## a Si dangling bond (backed by two Ge and one Si) with B in place of the Si near the interface of HfO2/SiO2 on Si0.75Ge0.25(001) strained to Si, 0.6 Å into the Si0.75Ge0.25 from interface 4, the lower (001) face of Si0.75Ge0.25 against SiO2
HISS results
remark: one site in one model; the same calculation in HSE06 missed its lab check
defect transition level (0/-1) above EV of Si0.75Ge0.25: 0.88 eV

## trivalent silicon center bonded to two Si and one Ge near the boundary between nitrided SiO2 and Si0.75Ge0.25(110) biaxially strained to match silicon, depth in Si0.75Ge0.25 = 0.7 Å, relative to interface 1
r2SCAN results
remark: one site in one model; one charge is only metastable; the same calculation in HSE06 failed its lab check on Si and SiC
defect transition level (+1/0) above EV of Si0.75Ge0.25: -0.28 eV